First-principles data

Calculations on a 4-atom Zn cluster on Si(111), with one CH3 on each top Si atom (unreacted with the surface) with r2SCAN+rVV10 (remark: this method missed its lab check) yield an energy of the heaped or upright form relative to the flat-lying form of -0.54 eV.
With PBEsol, we obtain for Ru_4/ML-MoTe2 (ML = monolayer) (unreacted with the surface) (remark: the same calculation in r2SCAN+rVV10 missed its lab check; rests on an intact structure that is metastable against reacting with the surface; the flat form isn't level) an energy of the heaped or upright form relative to the flat-lying form of -0.49 eV.
With r2SCAN+rVV10, we obtain for a cluster of 5 In atoms on the bare GaAs(110) surface (unreacted with the surface) (remark: this method missed its lab check; a larger cell may hold a lower, longer shape; the program warned about an electronic state; the flat form isn't level) an energy of the heaped or upright form relative to the flat-lying form of -0.29 eV.
Calculations on SiO2(101)-supported Pd_6 (α-cristobalite phase, 2.4 –OSiMe3 and 2.4 –OH per nm² of surface) (unreacted with the surface) with PBEsol (remark: the same calculation in r2SCAN+rVV10 missed its lab check; may include a change of the surface itself; an atom lies within the surface; the flat form may be barely stable, or a saddle; the flat form isn't level) yield an energy of the heaped or upright form relative to the flat-lying form of -3.24 eV.
With HSE06+D3(BJ)//r2SCAN+rVV10, we obtain for a supported cluster of 2 magnesium atoms on bare β-Si3N4(0001) (unreacted with the surface) (remark: the same calculation in r2SCAN+rVV10 missed its lab check; the surface is metastable, as it has a lower form) an energy of the heaped or upright form relative to the flat-lying form of 3.31 eV.
Calculations on a cluster of 5 Sb atoms on the bare RuAl(110) surface (unreacted with the surface) with RPBE (remark: the same calculation in r2SCAN+rVV10 missed its lab check) yield an energy of the heaped or upright form relative to the flat-lying form of 1.56 eV.
With PBEsol, we obtain for a cluster of 6 Zn atoms on the bare TiC(100) surface (unreacted with the surface) (remark: the same calculation in r2SCAN+rVV10 missed its lab check; a larger cell may hold a lower, longer shape) an energy of the heaped or upright form relative to the flat-lying form of 0.04 eV.
Calculations on cluster of 4 In atoms on Rh(111) (unreacted with the surface) with RPBE (remark: the same calculation in r2SCAN+rVV10 missed its lab check) yield an energy of the heaped or upright form relative to the flat-lying form of 0.93 eV.